Simulation summary

cluster of 5 In atoms on the bare InP(110) surface, lowest-energy geometry found, no chemical reaction with the support by rev-vdW-DF2 (remark: the same calculation in r2SCAN+rVV10 missed its lab check; the flat form isn't level) => binding energy per atom against isolated adatoms (positive if bound) 0.28 eV, energy to detach one atom as an isolated adatom 0.27 eV, binding energy per atom against free atoms (positive if bound) 2.26 eV, energy to split into adsorbed clusters of 3 and 2 atoms 0.57 eV
HNMe2 adsorbed on bare tetragonal SrTiO3(001), SrO-ended, adsorbed as the whole molecule, 0.83 per square nanometre by r2SCAN+rVV10 (remark: the real surface's reconstruction is left out) => deformation energy of the surface 0.05 eV, deformation energy of the adsorbate 0.03 eV, interaction energy of the deformed adsorbate and surface -0.94 eV, nonlocal dispersion term of the adsorption energy -0.22 eV
amorphous In-Ga-Zn oxide (In:Ga:Zn = 3:2:1), O atom (bonded to 2 In and 1 Ga; 2.48 Å from the defect) at an O vacancy holding two H (charge 0; as two H on metals; the missing O was bonded to 3 In and 1 Ga; nearest metals In at 2.1 Å, Ga at 2.2 Å, In at 2.4 Å, In at 2.4 Å and Ga at 3.7 Å) by DFT (r2SCAN) (remark: such values missed their lab check; a learned potential made the glass) => quadrupole coupling C_Q of ¹⁷O 4.99 MHz, field-gradient asymmetry η 0.48
ordered Hf0.5Zr0.5O2 in Pc, Sc substitutional on Hf next to a W substitutional on Hf, polar orthorhombic phase, Hf and Zr in alternate (001) planes, charge 0, spin 1/2, about C1 symmetry, nucleus: Sc with 7 O at 2.06 to 2.49 Å, part of the defect, 3.57 Å from the atom with the most spin by PBEsol on HSE06 geometries => net spin on the atom (in its Voronoi cell) 0.002 electrons
slab model of the orthorhombic Pca21 HfO2 (001) surface (free-standing, 6 cation layers), polar axis c, 1×2 cell, with 2 × (OH⁻ added on the positive face and H⁺ added on the negative face), doped with 2 N for O and 1 O vacancy per 52 Å² cell, dopants in the outermost cation layer at the polarization's negative face by r2SCAN+rVV10 (remark: not checked against measurements) => solution energy (taking up NH3 and giving off H2O) 2.031 eV per N
monoclinic ZrO2, Mg substitutional on Zr next to the O vacancy, charge +1, spin 1/2, on the O site with 3 Zr at a mean 2.09 Å, about C1 symmetry, nucleus: Zr with 7 O at 2.09 to 2.34 Å, 3.9 Å from the atom with the most spin by PBEsol on HSE06 geometries (remark: this charge is never the stable one; the isotropic part lacks core polarization) => axial ⁹¹Zr hyperfine coupling b (A∥ = a + 2b) 0.15 MHz
third transition state (TS3) on the pathway in which HF2⁻ attacks Ti(OH)3-OTi(OH)3 (a cluster representing TiO2) in water and cleaves its Ti–O bond, 3 further explicit waters, etchant at 1 mol/L, a path on which the metal first binds the new group; at this point: Ti-O breaks by B3LYP-D4/C-PCM => Ti-O distance (bond to the leaving group) 3.253 Å, magnitude of the imaginary frequency 34 cm-1
a shorted capacitor of polar (Pca21) HfO2 (001) between W(110) electrodes, 8 cation planes thick, bcc W strained to fit the film, abrupt single-domain model, polarization counted from cubic fluorite, with 1/2 O added for each outermost cation at its top interface, polarized toward the top interface by PBEsol with a finer k-mesh on r2SCAN+rVV10 geometries (remark: not checked against measurements; includes any change in the interface's reconstruction) => energy change from the stoichiometric interface (relative to O2 at 0 K, uncorrected) -4.00 eV per O added
anatase TiO2:Sb (I41/amd) with Sb_Ti on 6.25% of Ti sites, 1.8×10²¹ cm⁻³, non-SOC calculation, ordered array of neutral impurities, host at its undoped r2SCAN lattice constants by TASK on r2SCAN geometries (remark: not checked against measurements) => shift of the valence band edge on doping (aligned at the host's cores) -0.131 eV, spectral weight kept by the valence band edge 98 %, share of the valence band edge on Sb 0.3 %, shift of the conduction band edge on doping (aligned at the host's cores) 0.125 eV, spectral weight kept by the conduction band edge 90 %, share of the conduction band edge on Sb 0.1 %
bare anatase-phase TiO2 (101) substrate, surface O atom (bonded to 2 Ti, and to Hf of the adsorbate; 0.1 Å above the adsorbate-free surface's top heavy atom; one of 2 alike) beside intact adsorbed HfI4, adsorbed at a surface density of 0.86 × 10¹⁴ per cm² by r2SCAN ΔSCF on r2SCAN+rVV10 geometries (remark: its lab check passed, but had no case like this) => core-level O 1s binding energy (from the vacuum level of the adsorbate-free surface, calibrated to one measured line) 535.70 eV, core-level O 1s binding-energy shift (relative to the substrate's own line) 0.12 eV, initial-state part of the O 1s shift (relative to the substrate's own line) 0.04 eV, final-state (screening) part of the O 1s shift (relative to the substrate's own line) 0.08 eV
hydroxylated wurtzite ZnO(0001) (5.6 bridging OH/nm²), surface Zn atom (bonded to 3 O, and to O of the adsorbate; 1.3 Å below the adsorbate-free surface's top heavy atom; one of 2 alike) beside the adsorbed product of the step OH* + tBuOH → OtBu* + H2O, adsorbed at a surface density of 0.92 × 10¹⁴ per cm² by HSE06 ΔSCF on r2SCAN+rVV10 geometries (remark: the slab has an unscreened polarization field; the slab's own field lowers the top's lines by roughly 0.2 eV against the substrate's; the product may have lower forms) => core-level Zn 2p3/2 binding-energy shift (relative to the substrate's own line) 0.31 eV
MgSiO3 (amorphous), reaction Mg-O + NH3 → Mg-NH2 + H-O of one molecule with one Mg-O bond, one site picked for a low TS, d(Mg–O) = 1.97 Å, CN(attacked Mg) = 4 O, CN(leaving O) = 1 Si + 2 Mg, angles to the bond at O = 91°, 141° by PBE0-D3(BJ) on r2SCAN+rVV10 geometries (remark: a learned potential made the glass; the attacked bond doesn't fully break) => calculated gap of the cell at Γ (at the transition state) 6.00 eV, calculated gap of the cell at Γ (in the product) 5.97 eV
monoclinic (P21/c) Hf0.5Zr0.5O2 with Sc on 6.25% of cation sites and H on 3.12% of anion sites, σ = 0, single SQS configuration, Hf15Zr15Sc2O62H2 by r2SCAN+rVV10 => effective coordination number of Sc 6.8, mean bond length of Sc 2.146 Å, effective coordination number of Hf 6.8, mean bond length of Hf 2.125 Å, effective coordination number of Zr 6.7, mean bond length of Zr 2.136 Å
O vacancy near the SiO2 interface on the polar faces of 4H-SiC (model 3), in a-SiO2 1.1 Å from interface 1, the Si-face 4H-SiC(0001)/a-SiO2 interface, site bound to 2 Si by HISS (remark: one site in one model; one charge is only metastable; the same calculation in HSE06 missed its lab check) => transition level above valence band of 4H-SiC (0/-1) 3.96 eV
N vacancy close to the GaN(0001)/Al2O3 interface, interface 2 (Al2O3 on N-polar GaN(000-1)), 0.9 Å into the GaN by hybrid DFT (HSE06) (remark: one site in one model; one charge is only metastable; this method missed its lab check) => transition level above valence band of GaN (0/-1) 3.86 eV
Sn-substituted HfO2 with the tetragonal P42/nmc structure and an Sn cation fraction of 6.25%, εxx = εyy = -2% referred to the polar phase's (001) plane, this phase's own lowest-energy orientation, one SQS realization, Hf30Sn2O64 by HSE06 on r2SCAN+rVV10 geometries (remark: the same calculation in r2SCAN+rVV10 missed its lab check; the tetragonal cell is distorted, and is tetragonal only on average) => energy relative to the polar Pca21 film 44.7 meV per formula unit
diffusion of the pair of substitutional Si and a vacancy on Ni sites in bulk NiAl by RPBE (remark: the same calculation in r2SCAN missed its lab check; the defect's lowest form includes an antisite, and might come apart; a path might leave an antisite behind) => migration barrier 2.11 eV
gas-phase protolysis Ti(N(CH3)2)4 + (CH3)2NNH2 → Ti(CH3N(CH3)NH)(N(CH3)2)3 + HN(CH3)2 by transition-state theory with Eckart tunneling on ωB97M-V//ωB97X-D3(BJ) (remark: this method missed its lab check on rates) => log10 of the rate constant in cm³ molecule⁻¹ s⁻¹ (100 °C, high-pressure limit) -21.8, log10 of the rate constant in cm³ molecule⁻¹ s⁻¹ (200 °C, high-pressure limit) -20.8, log10 of the rate constant in cm³ molecule⁻¹ s⁻¹ (300 °C, high-pressure limit) -20.1, log10 of the rate constant in cm³ molecule⁻¹ s⁻¹ (400 °C, high-pressure limit) -19.5
Nb in Im-3m, Mn_i diffusion by RPBE on r2SCAN geometries (remark: the same calculation in r2SCAN missed its lab check; a lower path may be missing) => energy of the highest saddle above the substitutional guest 2.33 eV
clean GaAs (110), reaction NH2N(CH3)2(g) → NH2* + N(CH3)2* (dissociative adsorption; NH2 goes to the As atom and N(CH3)2 to the Ga atom) at two bonded surface atoms (bare Ga and bare As), surface supercell of 1.35 nm² by transition-state theory on rev-vdW-DF2//r2SCAN+rVV10 (remark: r2SCAN+rVV10 missed its lab check on barriers; a spin crossing wasn't calculated) => log10 of the rate of crossing the barrier in s⁻¹ (from the gas at 1 Torr, per free site, 400 °C) 0.0, log10 of the rate of crossing the barrier in s⁻¹ (from the gas at 1 Torr, per free site, 550 °C) 0.3, log10 of the rate of crossing the barrier in s⁻¹ (from the gas at 1 Torr, per free site, 700 °C) 0.5, log10 of the rate constant of crossing the barrier in s⁻¹ (from the adsorbed state, 400 °C) 4.0, log10 of the rate constant of crossing the barrier in s⁻¹ (from the adsorbed state, 550 °C) 5.7, log10 of the rate constant of crossing the barrier in s⁻¹ (from the adsorbed state, 700 °C) 7.0
Ir(CH3C(O)CHC(CH2)O)(CO)2 adsorbed on Ir(100) by rev-vdW-DF2 => net Bader charge on the adsorbate -0.47 e, work function change on adsorption (one adsorbate per 1.86 nm²) -0.45 eV, highest harmonic wavenumber of the adsorbate 3084 cm-1
TiB2 in P6/mmm, Be_i diffusion by DFT (r2SCAN) (remark: not checked against measurements; may not be converged with the cell's size) => solution energy at the highest saddle (against bulk Be) 6.72 eV
gaseous CoCp(CO)(NMe3)⁻, doublet, in loosely held pieces, anion of: carbonyl(cyclopentadienyl)(trimethylamine)cobalt by ωB97X-D3(BJ) => zero-point energy 5.766 eV
amorphous Ga-Zn mixed oxide with a molar Ga-to-Zn ratio of 2:1, Zn atom (bonded to 4 O at 1.87 to 2.10 Å), quenched structure 7, no defects by DFT (r2SCAN) (remark: such values missed their lab check; a learned potential made the glass) => quadrupole coupling C_Q of ⁶⁷Zn -23.9 MHz, field-gradient asymmetry η 0.72